DFT results

HSE06 on r2SCAN geometries predicts that cobalt diffusing interstitially in Ti2AlC in P63/mmc (remark: a hybrid on so coarse a k-mesh is unreliable in a metal) has a magnetic moment of Co (at the transition state) of 1.76 μB.